[r2SCAN meta-GGA] AlPt3Ca2Si4 [No. 115]: plasma frequency = 5.17 eV, √⟨v_F²⟩ = 7.27 ×10⁵ m/s, ρλ = 13.8 ×10⁻¹⁶ Ω m², ħω_p,min = 3.92 eV, ħω_p (max) = 5.69 eV, resistivity × MFP along the best axis = 11.8 ×10⁻¹⁶ Ω m²
[r2SCAN meta-GGA] AgSr2 [No. 12]: plasma frequency = 3.25 eV, √⟨v_F²⟩ = 4.56 ×10⁵ m/s, ρλ = 23.3 ×10⁻¹⁶ Ω m², ħω_p,min = 2.87 eV, ħω_p (max) = 3.85 eV, resistivity × MFP along the best axis = 17.6 ×10⁻¹⁶ Ω m²
[r2SCAN meta-GGA] YSc4Al5 [P4/mmm]: plasma frequency = 3.26 eV, √⟨v_F²⟩ = 4.61 ×10⁵ m/s, ρλ = 22.7 ×10⁻¹⁶ Ω m², ħω_p,min = 2.91 eV, ħω_p (max) = 3.42 eV, resistivity × MFP along the best axis = 21.0 ×10⁻¹⁶ Ω m²
[r2SCAN meta-GGA] Pb2Ti6O [No. 164]: plasma frequency = 2.13 eV, √⟨v_F²⟩ = 1.93 ×10⁵ m/s, ρλ = 22.1 ×10⁻¹⁶ Ω m², ħω_p,min = 1.75 eV, ħω_p (max) = 2.74 eV, resistivity × MFP along the best axis = 13.9 ×10⁻¹⁶ Ω m²
[r2SCAN meta-GGA] CuRh2B [No. 63]: plasma frequency = 4.62 eV, √⟨v_F²⟩ = 3.74 ×10⁵ m/s, ρλ = 9.70 ×10⁻¹⁶ Ω m², ħω_p,min = 3.43 eV, ħω_p (max) = 5.53 eV, resistivity × MFP along the best axis = 7.02 ×10⁻¹⁶ Ω m²
[r2SCAN meta-GGA] Pt5Ni [No. 12]: plasma frequency = 5.80 eV, √⟨v_F²⟩ = 4.18 ×10⁵ m/s, ρλ = 7.37 ×10⁻¹⁶ Ω m², ħω_p,min = 5.11 eV, ħω_p (max) = 6.19 eV, resistivity × MFP along the best axis = 6.71 ×10⁻¹⁶ Ω m²
[r2SCAN meta-GGA] SnAuY [No. 186]: plasma frequency = 1.54 eV, √⟨v_F²⟩ = 4.14 ×10⁵ m/s, ρλ = 116 ×10⁻¹⁶ Ω m², ħω_p,min = 1.01 eV, ħω_p (max) = 1.75 eV, resistivity × MFP along the best axis = 97.2 ×10⁻¹⁶ Ω m²
[r2SCAN meta-GGA] ZnRhBa [No. 187]: plasma frequency = 4.05 eV, √⟨v_F²⟩ = 6.77 ×10⁵ m/s, ρλ = 20.4 ×10⁻¹⁶ Ω m², ħω_p,min = 2.46 eV, ħω_p (max) = 4.64 eV, resistivity × MFP along the best axis = 15.6 ×10⁻¹⁶ Ω m²